| formula | case | functional | remark | CQ(²⁵Mg) [MHz] | ∫(ρ↑ − ρ↓) dV over the atom's Voronoi cell [electrons] |
|---|---|---|---|---|---|
| MgO | pair made of a boron atom occupying a magnesium lattice site and a magnesium-site vacancy (B_Mg–V_Mg), charge 0, spin 1/2, about Cs symmetry, nucleus: Mg with 6 O at 2.03 to 2.14 Å, 2.14 Å from the atom with the most spin, mean of 2 alike, the lower in isotropic coupling's size of 2 such | PBEsol on HSE06 geometries | HSE06, which gave the structure, may spread the hole too far | -3.49 | -0.003 |
| cubic diamond (C) | pair made of a substitutional beryllium atom and a substitutional magnesium atom (Be_C–Mg_C), charge 0, spin 1, about C3v symmetry, nucleus: Mg with 1 Be at 1.90 Å and 6 C at 2.00 to 2.18 Å, part of the defect, 2.0 Å from the atom with the most spin | DD-PBE0 on HSE06 geometries | - | -16.8 | 0.096 |